Σ29 (423)[11-2] symmetric tilt grain boundary in fluorite CoSi2; r²SCAN (remark: may include another fault beside the boundary; a lower structure may exist); r_max of interstitial sites (site centre to nearest nucleus): 2.36 angstrom
asymmetric 33.6° grain boundary (-2 -13 5)/(-3 -3 2) (Σ33) in fcc Rh; r²SCAN; r_max of the interstitial voids (to the nearest nucleus): 2.17 angstrom
Σ41 (443)[1-10] symmetric tilt grain boundary in CsCl-type IrAl; r²SCAN (remark: may depend on the cell's size); r_max of interstitial sites (site centre to nearest nucleus): 2.17 angstrom
Σ73 (11 -3 4)[11-2] symmetric tilt grain boundary in bcc W; r²SCAN; r_max of interstitial sites (site centre to nearest nucleus): 2.25 angstrom
Σ35 (513)[11-2] symmetric tilt grain boundary in diamond-cubic Ge; r²SCAN; r_max of interstitial sites (site centre to nearest nucleus): 2.84 angstrom
asymmetric 52.2° grain boundary (3 -4 0)/(2 -11 10) (Σ75) in fcc Cu; r²SCAN (remark: may depend on the cell's size); r_max of the interstitial voids (to the nearest nucleus): 2.00 angstrom
Σ15 (5-12)[11-2] symmetric tilt grain boundary in bcc Mo; r²SCAN; r_max of interstitial sites (site centre to nearest nucleus): 2.19 angstrom
Σ13 (510)[001] symmetric tilt grain boundary in rock-salt TiN; r²SCAN; r_max of interstitial sites (site centre to nearest nucleus): 2.83 angstrom
Σ75 (7-51)[11-2] symmetric tilt grain boundary in rock-salt TaC; r²SCAN (remark: a lower structure may exist; may depend on the cell's size); r_max of interstitial sites (site centre to nearest nucleus): 2.28 angstrom
Σ31 (51-60) twin boundary in WC-type TaN; r²SCAN (remark: a lower structure may exist); r_max of interstitial sites (site centre to nearest nucleus): 2.23 angstrom
the Σ67 (337)[1-10] symmetric tilt grain boundary in diamond-cubic Si; r²SCAN (remark: a lower structure may exist; may depend on the cell's size); r_max of interstitial sites (site centre to nearest nucleus): 3.11 angstrom
CsCl-type NiAl with a Σ19 (532)[-111] symmetric tilt grain boundary; r²SCAN (remark: may depend on the cell's size); r_max of interstitial sites (site centre to nearest nucleus): 1.94 angstrom
I2 stacking fault on (0 0 0 1) with displacement vector 1/3[1 0 -1 0] in hcp Ru; r²SCAN; r_max of the interstitial voids (to the nearest nucleus): 1.92 angstrom
asymmetric 52.2° grain boundary (3 -4 0)/(2 -11 10) (Σ75) in fcc Al; r²SCAN; r_max of the interstitial voids (to the nearest nucleus): 2.25 angstrom
Σ = 99 (557) symmetric [1-10] tilt boundary in fcc Au; r²SCAN (remark: a lower structure may exist; may depend on the cell's size); r_max of interstitial sites (site centre to nearest nucleus): 2.24 angstrom
Σ3 (110) twist grain boundary in L12 Al3Sc; r²SCAN; r_max of interstitial sites (site centre to nearest nucleus): 2.19 angstrom